With r2SCAN, we obtain for the CoNiRu(100) surface [I4mm] (10.2 Å film) a magnetization M of 1.24 Bohr magnetons per atom.
With PBEsol, we obtain for CsRhSe2 [P-3m1] a bulk modulus K of 58 GPa.
With r2SCAN, we obtain for neutral Au on the Pd site (AuPd) (site 2 of 2) in AuPd3 [I4/mmm] (32-atom cell) a DOS within ~0.4 eV of E_F of 1.339 states/eV per atom.
Calculations on Ga2S4Se [I4/m] with LDA yield a theoretical band gap of 2.01 eV.